Calculated properties

compound; symmetry; case; theory; computed Eg (direct) [eV]
O1-NiO2; P-3m1; +0.75% biaxial strain in the (0001) plane; GW (G0W0 from PBE); 1.707
monoclinic SnGeSiN4; #11; -; HSE06@PBE; 3.343
orthorhombic Ga4Al2P5As; #25; -; r2SCAN meta-GGA; 1.891
GeY3SbS7; P3m1; -; rVV10; 1.184